1. Pt5AgP in P4/mmm, crystal structure from r2SCAN: r²SCAN + Boltzmann transport with a constant relaxation time (remark: this method missed its lab check on Hall coefficients for a constant mean free path; the lattice has imaginary phonons at 295 K in one or more functionals; the mean Hall coefficient's sign depends on the scattering that is assumed) weak-field ordinary Hall coefficient at 295 K with the magnetic field along the a axis -0.235 ×10⁻¹⁰ m³/C, ordinary Hall coefficient R0 in the low-field limit (T = 295 K, H ∥ c, negative for electrons) -1.22 ×10⁻¹⁰ m³/C, direction-averaged ordinary low-field Hall coefficient RH at 295 K (negative for electrons) -0.562 ×10⁻¹⁰ m³/C
2. calcium disilicide in I41/amd, crystal structure from r2SCAN: HSE06 + Boltzmann transport with a constant relaxation time (remark: the same calculation in r2SCAN missed its lab check on Hall coefficients for a constant mean free path) weak-field ordinary Hall coefficient at 295 K with the magnetic field along the a axis 2.27 ×10⁻¹⁰ m³/C, ordinary Hall coefficient R0 in the low-field limit (T = 295 K, H ∥ c, negative for electrons) 2.12 ×10⁻¹⁰ m³/C, direction-averaged ordinary low-field Hall coefficient RH at 295 K (negative for electrons) 2.22 ×10⁻¹⁰ m³/C
3. Chevrel phase LiMo6S8, crystal structure from r2SCAN: LAK + Boltzmann transport with a constant mean free path (remark: the same calculation in r2SCAN missed its lab check) weak-field ordinary Hall coefficient at 295 K with the magnetic field along the a axis 1.17 ×10⁻¹⁰ m³/C, ordinary Hall coefficient R0 in the low-field limit (T = 295 K, H ∥ c, negative for electrons) 0.788 ×10⁻¹⁰ m³/C, direction-averaged ordinary low-field Hall coefficient RH at 295 K (negative for electrons) 1.04 ×10⁻¹⁰ m³/C
4. YIrGe in Pnma, r2SCAN-relaxed structure, b < a < c: HSE06 + Boltzmann transport with a constant mean free path (remark: the same calculation in r2SCAN missed its lab check; the mean Hall coefficient's sign depends on the scattering that is assumed) weak-field ordinary Hall coefficient at 295 K with the magnetic field along the a axis 7.53 ×10⁻¹⁰ m³/C, low-field Hall coefficient R0 for H ∥ b at T = 295 K 0.683 ×10⁻¹⁰ m³/C, ordinary Hall coefficient R0 in the low-field limit (T = 295 K, H ∥ c, negative for electrons) -13.1 ×10⁻¹⁰ m³/C, direction-averaged ordinary low-field Hall coefficient RH at 295 K (negative for electrons) -1.63 ×10⁻¹⁰ m³/C
5. LaRe2Si2 in Imma, relaxed using the r2SCAN functional, a the shortest axis and c the longest: r²SCAN with spin–orbit coupling + Boltzmann transport with a constant relaxation time (remark: the same calculation in r2SCAN missed its lab check on Hall coefficients for a constant mean free path; a component's sign depends on the scattering that is assumed; so anisotropic that a polycrystal's value can lie far from the mean) weak-field ordinary Hall coefficient at 295 K with the magnetic field along the a axis 0.729 ×10⁻¹⁰ m³/C, low-field Hall coefficient R0 for H ∥ b at T = 295 K -1.95 ×10⁻¹⁰ m³/C, ordinary Hall coefficient R0 in the low-field limit (T = 295 K, H ∥ c, negative for electrons) 2.21 ×10⁻¹⁰ m³/C, direction-averaged ordinary low-field Hall coefficient RH at 295 K (negative for electrons) 0.329 ×10⁻¹⁰ m³/C
6. Mg2Cu3Si in P63/mmc, r2SCAN structure: r²SCAN + Boltzmann transport with a constant mean free path (remark: this method missed its lab check; so anisotropic that a polycrystal's value can lie far from the mean) weak-field ordinary Hall coefficient at 295 K with the magnetic field along the a axis 1.40 ×10⁻¹⁰ m³/C, ordinary Hall coefficient R0 in the low-field limit (T = 295 K, H ∥ c, negative for electrons) 1.37 ×10⁻¹⁰ m³/C, direction-averaged ordinary low-field Hall coefficient RH at 295 K (negative for electrons) 1.39 ×10⁻¹⁰ m³/C
7. PbPt2O4 in P-1, r2SCAN structure, axes a < b < c: r²SCAN with spin–orbit coupling + Boltzmann transport with a constant mean free path (remark: the same calculation in r2SCAN missed its lab check; so anisotropic that a polycrystal's value can lie far from the mean) direction-averaged ordinary low-field Hall coefficient RH at 295 K (negative for electrons) -2.34 ×10⁻¹⁰ m³/C
8. BaIrIn2 in Cmcm, r2SCAN structure, axes a < c < b: PBEsol + Boltzmann transport with a constant relaxation time (remark: the same calculation in r2SCAN missed its lab check on Hall coefficients for a constant mean free path; a component's sign depends on the scattering that is assumed; so anisotropic that a polycrystal's value can lie far from the mean) weak-field ordinary Hall coefficient at 295 K with the magnetic field along the a axis 0.185 ×10⁻¹⁰ m³/C, low-field Hall coefficient R0 for H ∥ b at T = 295 K 4.37 ×10⁻¹⁰ m³/C, ordinary Hall coefficient R0 in the low-field limit (T = 295 K, H ∥ c, negative for electrons) 2.64 ×10⁻¹⁰ m³/C, direction-averaged ordinary low-field Hall coefficient RH at 295 K (negative for electrons) 2.40 ×10⁻¹⁰ m³/C
9. rock-salt YBi in Fm-3m, r2SCAN structure: LAK + Boltzmann transport with a constant mean free path (remark: the same calculation in r2SCAN missed its lab check; without dispersion, so weakly bound layers or chains may lie too far apart; the mean Hall coefficient's sign depends on the scattering that is assumed) low-field ordinary Hall constant at 295 K (positive if hole-like) -9.79 ×10⁻¹⁰ m³/C
10. Ag2BiO3 in Pnna, relaxed using the r2SCAN functional, a the shortest axis and c the longest: r²SCAN with spin–orbit coupling + Boltzmann transport with a constant relaxation time (remark: the same calculation in r2SCAN missed its lab check on Hall coefficients for a constant mean free path; its Fermi surface is small, so slight doping could change this greatly; so anisotropic that a polycrystal's value can lie far from the mean) weak-field ordinary Hall coefficient at 295 K with the magnetic field along the a axis -383 ×10⁻¹⁰ m³/C, low-field Hall coefficient R0 for H ∥ b at T = 295 K -234 ×10⁻¹⁰ m³/C, ordinary Hall coefficient R0 in the low-field limit (T = 295 K, H ∥ c, negative for electrons) 196 ×10⁻¹⁰ m³/C, direction-averaged ordinary low-field Hall coefficient RH at 295 K (negative for electrons) -141 ×10⁻¹⁰ m³/C
11. Rh2MoO6 in P42/mnm, r2SCAN structure: LAK + Boltzmann transport with a constant relaxation time (remark: the same calculation in r2SCAN missed its lab check on Hall coefficients for a constant mean free path; it has a gap, or nearly one, in some functional, so may be no metal; the mean Hall coefficient's sign depends on the scattering that is assumed) weak-field ordinary Hall coefficient at 295 K with the magnetic field along the a axis -62.2 ×10⁻¹⁰ m³/C, ordinary Hall coefficient R0 in the low-field limit (T = 295 K, H ∥ c, negative for electrons) -79.0 ×10⁻¹⁰ m³/C, direction-averaged ordinary low-field Hall coefficient RH at 295 K (negative for electrons) -67.8 ×10⁻¹⁰ m³/C
12. Heusler Cu2HfAl, crystal structure from r2SCAN: r²SCAN + Boltzmann transport with a constant relaxation time (remark: this method missed its lab check on Hall coefficients for a constant mean free path) low-field ordinary Hall constant at 295 K (positive if hole-like) -2.22 ×10⁻¹⁰ m³/C